First-principles data

isolated Co adatom at the A-type step (square microfacet) of Ru(0001) by transition-state theory on RPBE with PBEsol's prefactor (remark: the same calculation in r2SCAN+rVV10 missed its lab check on barriers) -> hop frequency per pathway on the terrace at 25 °C 9.5e+07 s⁻¹, hop frequency per pathway on the terrace at 100 °C 7.8e+08 s⁻¹, hop frequency per pathway on the terrace at 250 °C 8.7e+09 s⁻¹, hop frequency per pathway on the terrace at 400 °C 3.3e+10 s⁻¹
a single Ir adatom at a B step (with a triangular microfacet) of Au(111) by transition-state theory on RPBE with r²SCAN+rVV10's prefactor (remark: the same calculation in r2SCAN+rVV10 missed its lab check on barriers; the adatom is metastable, as it's lower once it enters or rearranges the surface; functionals disagree on its spin) -> hop frequency per pathway on the terrace at 25 °C 7.2e+08 s⁻¹, hop frequency per pathway on the terrace at 100 °C 3.5e+09 s⁻¹, hop frequency per pathway on the terrace at 250 °C 2.2e+10 s⁻¹, hop frequency per pathway on the terrace at 400 °C 6.1e+10 s⁻¹
single Al adatom at a B-type step on Al(111) with W in every other edge site by transition-state theory on PBEsol with r²SCAN+rVV10's prefactor (remark: the same calculation in r2SCAN+rVV10 missed its lab check on barriers; the added element's arrangement is assumed; only a scale, as the barrier is under 3 kT) -> hop frequency per pathway on the terrace at 25 °C 1.5e+12 s⁻¹, hop frequency per pathway on the terrace at 100 °C 1.7e+12 s⁻¹, hop frequency per pathway on the terrace at 250 °C 1.8e+12 s⁻¹, hop frequency per pathway on the terrace at 400 °C 1.9e+12 s⁻¹